Crystal; Space group; Functional; Volumetric mass density [g/cm³]; Formation energy ΔE_cp relative to the most competing phases [meV per atom]; Cohesive energy E_c [eV/atom]; Fermi-level density of states [per eV per atom]
Ta₃Ir₃Bi₂; P4/nmm, tetragonal; r2SCAN+rVV10; 16.32; 66; 7.03; 0.65
IrAg; P4/nmm, tetragonal; DFT (r2SCAN); 15.87; 188; 4.81; 0.49